Simulation summary

Q: What does LDA give for Hg<sub>2</sub>S<sub>4</sub>SeZn<sub>3</sub> in I-4m2?
A: The calculated electronic band gap is 0.61 eV.

Task: estimate the PBEsol result for Cr<sub>3</sub>In in Pm-3n (remark: doubtful: the cell is unstable against strain in DFT).
Answer: G<sub>Hill</sub> 54.12 GPa, modulus of elasticity (Hill average) 149.4 GPa, elastic tensor component C<sub>11</sub> 271.2 GPa, elastic tensor component C<sub>12</sub> 177.4 GPa, elastic tensor component C<sub>44</sub> 59.58 GPa and Voigt-Reuss-Hill Poisson ratio ν<sub>VRH</sub> 0.381